Si–C bond scission by water in the low-k SiOCH cluster model Si(OH)3–CH3 under aqueous conditions (1 further explicit water, in pure water, direct path with no adduct) was studied in ωB97M-V/C-PCM//B3LYP-D4 (remark: this method missed its lab check), where its activation free energy at 25 °C (largest rise from the reactants or any earlier minimum) equals 207.0 kJ mol⁻¹ and its log10(k_Eyring/s⁻¹) per bond at 25 °C in pure water equals -23.5.
the aqueous-phase H2O2/HCl oxidation of the Si–Si bond in a SiH(SiH3)F-SiH3 cluster representing silicon (3 further explicit waters, etchant at 1 mol/L, its parts already together, an alternative to the lowest path found, one-step oxidation) was studied in PBE0-D3(BJ)/SMD//B3LYP-D4 (remark: this method missed its lab check), where its activation free energy at 25 °C (largest rise from the reactants or any earlier minimum) equals 92.0 kJ mol⁻¹.
Within PBE0-D3(BJ)/SMD//B3LYP-D4, Ge(GeH3)(SiH3)2-H + HF (Ge-H cleavage in water, SiGe cluster model) (3 further explicit waters, etchant at 1 mol/L, direct path with no adduct) (remark: this method missed its lab check; ωB97M-V's barriers for Ge and SiGe are far above those from measured etch rates) is found to have an activation free energy at 25 °C (largest rise from the reactants or any earlier minimum) of 146.2 kJ mol⁻¹ and a per-bond log10 TST rate (rate in s⁻¹) for 1 M etchant at T = 25 °C of -12.8.
the aqueous cleavage of the Si-H bond of SiH(CH3)2-H (a cluster model of hydrogen-rich SiC or SiCO) by water (3 further explicit waters, in pure water, direct path with no adduct) was studied in PBE0-D3(BJ)/SMD//B3LYP-D4 (remark: this method missed its lab check), where its activation free energy at 25 °C (largest rise from the reactants or any earlier minimum) equals 139.3 kJ mol⁻¹ and its log10(k_Eyring/s⁻¹) per bond at 25 °C in pure water equals -11.6.
Within PBE0-D3(BJ)/SMD//B3LYP-D4, the aqueous oxidation of the Ge-Si bond of GeH2-Si on an edge of a ten-atom cage cut from silicon and capped with H, as on a (100) face, with Si elsewhere (a cluster model of SiGe) by H2O2 (3 further explicit waters, etchant at 1 mol/L, multistep oxidation) (remark: this method missed its lab check; ωB97M-V's barriers for Ge and SiGe are far above those from measured etch rates) is found to have an activation free energy at 25 °C (largest rise from the reactants or any earlier minimum) of 119.3 kJ mol⁻¹ and a per-bond log10 TST rate (rate in s⁻¹) for 1 M etchant at T = 25 °C of -8.1.
Within PBE0-D3(BJ)/SMD//B3LYP-D4, the aqueous cleavage of the Si-H bond of Si(OH)3-H by acid hydrolysis with H3O⁺ (3 further explicit waters, etchant at 1 mol/L, associative path) (remark: this method missed its lab check; probably too high, as the hydronium must stay beside the bond) is found to have an activation free energy at 25 °C (largest rise from the reactants or any earlier minimum) of 113.9 kJ mol⁻¹ and a per-bond log10 TST rate (rate in s⁻¹) for 1 M etchant at T = 25 °C of -7.2.
the aqueous cleavage of the Si-O bond of Si(OSiH3)3-OH (a cluster model of SiO2) by water (helped by acetic acid) (3 further explicit waters, etchant at 1 mol/L, associative path) was studied in r2SCAN-D4/SMD//B3LYP-D4 (remark: this method missed its lab check), where its activation free energy at 25 °C (largest rise from the reactants or any earlier minimum) equals 57.8 kJ mol⁻¹ and its per-bond log10 TST rate (rate in s⁻¹) for 1 M etchant at T = 25 °C equals 2.7.
the aqueous cleavage of the Si-H bond of SiH(CH3)2-H (a cluster model of hydrogen-rich SiC or SiCO) by F⁻ (3 further explicit waters, etchant at 1 mol/L, associative path) was studied in LC-ωPBE-D3(BJ)/SMD//B3LYP-D4 (remark: this method missed its lab check), where its activation free energy at 25 °C (largest rise from the reactants or any earlier minimum) equals 111.8 kJ mol⁻¹ and its per-bond log10 TST rate (rate in s⁻¹) for 1 M etchant at T = 25 °C equals -6.8.
Within LC-ωPBE-D3(BJ)/SMD//B3LYP-D4, the Si–H bond of the SiGe model cluster SiH2(GeH3)–H oxidized by aqueous H2O2 in the presence of HF (3 further explicit waters, etchant at 1 mol/L, its parts already together, multistep oxidation) (remark: this method missed its lab check) is found to have an activation free energy at 25 °C (largest rise from the reactants or any earlier minimum) of 160.1 kJ mol⁻¹ and a log10 of the pseudo-first-order Eyring rate constant per bond in s⁻¹ at 25 °C and 1 mol/L preassociated etchant of -15.2.
aqueous Si–Si hydrolysis of the silicon model cluster Si(SiH3)(OH)2–SiH3 (2 further explicit waters, in pure water, an alternative to the lowest path found, direct path with no adduct) was studied in r2SCAN-D4/SMD//B3LYP-D4 (remark: this method missed its lab check), where its activation free energy at 25 °C (largest rise from the reactants or any earlier minimum) equals 90.2 kJ mol⁻¹.
the oxidation of the Si-C linkage of SiF3-CH2SiH3 (a SiC or SiCO cluster model) by H2O2 in aqueous solution (3 further explicit waters, etchant at 1 mol/L, multistep oxidation) was studied in ωB97M-V/SMD//B3LYP-D4 (remark: this method missed its lab check; probably too high, as this functional overestimates saddles with a long O-O bond), where its activation free energy at 25 °C (largest rise from the reactants or any earlier minimum) equals 132.3 kJ mol⁻¹, its per-bond log10 TST rate (rate in s⁻¹) for 1 M etchant at T = 25 °C equals -10.4 and its dilute-limit log k at 25 °C (k = second-order Eyring rate constant per bond in M⁻¹ s⁻¹) equals -10.4.
Within LC-ωPBE-D3(BJ)/SMD//B3LYP-D4, the aqueous oxidation of the Ge-Si bond of GeH3-SiH3 (a cluster model of SiGe) by ClO⁻ (3 further explicit waters, etchant at 1 mol/L, one-step oxidation) (remark: this method missed its lab check; only the oxidant's O transfer was searched, and its Cl transfer may be much faster; ωB97M-V's barriers for Ge and SiGe are far above those from measured etch rates) is found to have an activation free energy at 25 °C (largest rise from the reactants or any earlier minimum) of 84.2 kJ mol⁻¹ and a per-bond log10 TST rate (rate in s⁻¹) for 1 M etchant at T = 25 °C of -2.0.
H3PO4-mediated Si–N bond cleavage in the SiF3-NHSiF3 cluster model of SiN_x in water (3 further explicit waters, etchant at 1 mol/L, associative path) was studied in LC-ωPBE-D3(BJ)/SMD//B3LYP-D4 (remark: this method missed its lab check; ωB97M-V's Si-N barriers are far below those from measured etch rates), where its activation free energy at 25 °C (largest rise from the reactants or any earlier minimum) equals 41.0 kJ mol⁻¹ and its per-bond log10 TST rate (rate in s⁻¹) for 1 M etchant at T = 25 °C equals 5.6.
the aqueous cleavage of the Si-O bond of Si(OH)-O at a corner of the cage Si4O6, whose other corners bear H (a cluster model of SiO2) by water (helped by H3PO4) (3 further explicit waters, etchant at 1 mol/L, an alternative to the lowest path found, associative path) was studied in PBE0-D3(BJ)/SMD//B3LYP-D4 (remark: this method missed its lab check), where its activation free energy at 25 °C (largest rise from the reactants or any earlier minimum) equals 63.6 kJ mol⁻¹.
Within ωB97M-V/SMD//B3LYP-D4, Hf–O bond cleavage in Hf(OH)2F-OHf(OH)3 (a cluster model of HfO2) by H3PO4 in aqueous solution (3 further explicit waters, etchant at 1 mol/L, a path on which the metal first binds the new group) (remark: this method missed its lab check; the metal has fewer neighbors than in many solids, so may react far more easily than its film; the metal may hold too few waters; ωB97M-V's barriers on metals are below measured ones; forms with a further bridge, which can be much lower, were left out) is found to have an activation free energy at 25 °C (largest rise from the reactants or any earlier minimum) of 51.3 kJ mol⁻¹ and a per-bond log10 TST rate (rate in s⁻¹) for 1 M etchant at T = 25 °C of 3.8.
Within ωB97M-V/SMD//B3LYP-D4, water attack facilitated by HF(aq) on the SiN_x model cluster Si(NH2)2(OH)-NHSiH3 with rupture of the Si–N bond (3 further explicit waters, etchant at 1 mol/L, associative path) (remark: this method missed its lab check; probably overstates the barrier, as another protonated group would leave first; ωB97M-V's Si-N barriers are far below those from measured etch rates) is found to have a Gibbs energy of activation at 25 °C taken as the largest increase from the reactants or any preceding minimum on or off the reaction path of 75.7 kJ mol⁻¹ and a per-bond log10 TST rate (rate in s⁻¹) for 1 M etchant at T = 25 °C of -0.5.
Within LC-ωPBE-D3(BJ)/SMD//B3LYP-D4, the Si-Si bond oxidation of SiH3-SiH3 (silicon cluster model) by H2O2 in aqueous solution (6 further explicit waters, etchant at 1 mol/L, a second alternative to the lowest path found, multistep oxidation) (remark: this method missed its lab check) is found to have an activation free energy at 25 °C (largest rise from the reactants or any earlier minimum) of 155.5 kJ mol⁻¹.
the cleavage of the Si–O bond by aqueous H2F3⁻ in the Si(OSiH3)(OH)F-OSiH3 cluster model of SiO2 (3 further explicit waters, etchant at 1 mol/L, associative path) was studied in r2SCAN-D4/SMD//B3LYP-D4 (remark: this method missed its lab check), where its activation free energy at 25 °C (largest rise from the reactants or any earlier minimum) equals 30.9 kJ mol⁻¹ and its per-bond log10 TST rate (rate in s⁻¹) for 1 M etchant at T = 25 °C equals 7.4.
the aqueous cleavage of the Ga-N bond of Ga(NH2)2(NH3)-NHGa(NH2)2(NH3) (a cluster model of GaN) by HF2⁻ (3 further explicit waters, etchant at 1 mol/L, a path on which the metal first binds the new group) was studied in PBE0-D3(BJ)/SMD//B3LYP-D4 (remark: this method missed its lab check; the metal has fewer neighbors than in many solids, so may react far more easily than its film; the metal may hold too few waters; ωB97M-V's barriers on metals are below measured ones; forms with a further bridge, which can be much lower, were left out), where its activation free energy at 25 °C (largest rise from the reactants or any earlier minimum) equals 52.4 kJ mol⁻¹ and its per-bond log10 TST rate (rate in s⁻¹) for 1 M etchant at T = 25 °C equals 3.6.
Within LC-ωPBE-D3(BJ)/SMD//B3LYP-D4, H3PO4-induced Si–C bond scission in Si(OH)2F–CH3 (low-k OSG cluster model) in water (3 further explicit waters, etchant at 1 mol/L, associative path) (remark: this method missed its lab check) is found to have an activation free energy at 25 °C (largest rise from the reactants or any earlier minimum) of 164.7 kJ mol⁻¹ and a per-bond log10 TST rate (rate in s⁻¹) for 1 M etchant at T = 25 °C of -16.1.
Within DLPNO-CCSD(T)/CBS//B3LYP-D4 plus ωB97M-V/SMD solvation, Si–Si hydrolysis of SiH(OH)2-SiH3 (silicon cluster model, aqueous, NH3-assisted) (3 further explicit waters, etchant at 1 mol/L, an alternative to the lowest path found, associative path) (remark: this method missed its lab check) is found to have an activation free energy at 25 °C (largest rise from the reactants or any earlier minimum) of 60.3 kJ mol⁻¹.
acidic Hf–O hydrolysis (cluster: Hf(OH)3-OHf(OH)3, model for: HfO2, etchant: aq. H3O⁺) (4 further explicit waters, etchant at 1 mol/L, hydrolysis) was studied in ωB97M-V/SMD//B3LYP-D4 (remark: this method missed its lab check; the metal has fewer neighbors than in many solids, so may react far more easily than its film; the metal may hold too few waters; ωB97M-V's barriers on metals are below measured ones; forms with a further bridge, which can be much lower, were left out), where its activation free energy at 25 °C (largest rise from the reactants or any earlier minimum) equals 60.4 kJ mol⁻¹ and its per-bond log10 TST rate (rate in s⁻¹) for 1 M etchant at T = 25 °C equals 2.2.
the aqueous-phase reaction of HF2⁻/NH4⁺ with the low-k OSG model cluster Si(OSiH3)2(CH3)–OSiH3 that breaks the Si–O bond (3 further explicit waters, etchant at 1 mol/L, its parts already together, an alternative to the lowest path found, associative path) was studied in r2SCAN-D4/SMD//B3LYP-D4 (remark: this method missed its lab check), where its activation free energy at 25 °C (largest rise from the reactants or any earlier minimum) equals 61.8 kJ mol⁻¹.
the aqueous cleavage of the Si-H bond of Si(OH)-H on an edge of a ten-atom cage cut from silicon and capped with H, as on a (100) face (a cluster model of silicon) by HF with H3O⁺ (3 further explicit waters, etchant at 1 mol/L, its parts already together, associative path) was studied in r2SCAN-D4/SMD//B3LYP-D4 (remark: this method missed its lab check), where its activation free energy at 25 °C (largest rise from the reactants or any earlier minimum) equals 61.9 kJ mol⁻¹ and its log10 of the pseudo-first-order Eyring rate constant per bond in s⁻¹ at 25 °C and 1 mol/L preassociated etchant equals 1.9.